First-principles data

formula & space group & case & functional & remark & calculated band gap [eV] & measured \\
\hline
Hg₈Zn₃TiTe₁₂ & P1, #1 & - & HSE06 & - & 0.5 & - \\
Li₃LaSb₂ & P3̄m1, #164 & - & HSE06 & - & 0.4 & - \\
BaPdGa & P2₁3, #198 & - & r2SCAN & - & 0.0 & - \\
SrNiSn₃ & I4mm, #107 & - & r2SCAN & - & 0.0 & band gap 0 eV (a metal, no gap) \\
Ho₆FeSb₂ & P6̄2m, #189 & - & r2SCAN & 4f levels left out & 0.0 & - \\
Co₈GaO₄(PO₄)₃F₄ & P1, #1 & - & r2SCAN+U & - & 1.1 & - \\
InSbTe & Pnma, #62 & start: r²SCAN & GW (G0W0@r2SCAN) & - & 1.2 & - \\
Ti6CO2 & P-31m & - & r2SCAN & - & 0.0 & - \\